Simulation summary

WNi2Pt6 (C2/m) was studied in r²SCAN, where its states at Fermi level with spin-orbit coupling equals 0.77 per eV per atom and its cohesive energy with spin-orbit coupling equals 5.46 eV/atom.

Within r2SCAN+rVV10, Nb2MoTe6 (C2/m) is found to have a states at Fermi level with spin-orbit coupling of 0.29 per eV per atom.

WNiSi (Pnma) was studied in r²SCAN, where its states at Fermi level with spin-orbit coupling equals 0.23 per eV per atom and its cohesive energy with spin-orbit coupling equals 5.95 eV/atom.

Within r²SCAN, Ni2PdPtTe6 (R3) is found to have a states at Fermi level with spin-orbit coupling of 0.46 per eV per atom.

Within r²SCAN, SrSn2Ge2 (P-3m1) is found to have a states at Fermi level with spin-orbit coupling of 0.22 per eV per atom.

Ca5Sn2 (Ibam) was studied in r²SCAN, where its states at Fermi level with spin-orbit coupling equals 0.05 per eV per atom.

Within r²SCAN, BaAg2Sn2 (C2/m) is found to have a states at Fermi level with spin-orbit coupling of 0.35 per eV per atom.

WGa12Al6 (R-3) was studied in r²SCAN, where its states at Fermi level with spin-orbit coupling equals 0.33 per eV per atom.